First-principles data

[PBEsol] rubidium potassium aluminum fluoride (RbKAl₂F₈) (space group Cmmm): computed band gap = 7.04 eV
[PBEsol] TaB₂ (tantalum diboride), film with its surfaces parallel to the (11-20) planes, ca. 9 Å thick, outermost tantalum exchanged for niobium: computed band gap = 0.00 eV